Computed values

Crystal, Space group, System, Functional, Result
Co3Ni, No. 194, "double counting: fixed, kelvin: 600", "r2SCAN+DMFT at 600 K with a fixed double counting, paramagnetic", DMFT bandgap Eg in the PM phase 0.0 eV
Fe14AlGe, Cmmm, "double counting: fixed, kelvin: 600", "r2SCAN+DMFT at 600 K with a fixed double counting, paramagnetic", DMFT bandgap Eg in the PM phase 0.0 eV; largest dynamically screened local magnetic moment along a single axis in the paramagnetic phase (DMFT) 2.15 μ_B; largest single-axis instantaneous local moment from dynamical mean-field theory 2.51 μ_B
pyrochlore In2Ir2O7, -, "double counting: following, kelvin: 600", "r2SCAN+DMFT at 600 K, paramagnetic", DMFT bandgap Eg in the PM phase 0.0 eV
MnNiAl2, P4/mmm, "double counting: fixed, kelvin: 600", "r2SCAN+DMFT at 600 K with a fixed double counting, paramagnetic", DMFT bandgap Eg in the PM phase 0.0 eV; largest single-axis instantaneous local moment from dynamical mean-field theory 2.75 μ_B